First-principles data

We ran HSE12 on the Nb$_4$VIr$_5$(110) surface (P4/mmm) (6.0 Å film) and found that its work function is 4.6 eV.